(101) surface of α-cristobalite SiO2 with 4.9 Q³ silanols per nm², reaction O-Ge(OEt)3* + H2O → O-Ge(OH)(OEt)2* + EtOH (co-reactant's ligand exchange; following O-H* + Ge(OEt)4 → O-Ge(OEt)3* + EtOH; the grafted Ge is bonded to one O of the surface), slab area 1.63 nm² per cell
functional: r2SCAN+rVV10
highest occupied level of the slab (before the step, relative to vacuum): -7.25 eV
lowest unoccupied level of the slab (before the step, relative to vacuum): -1.27 eV
change in the cell's outward dipole (at the transition state, from the surface before the step): -0.07 e Å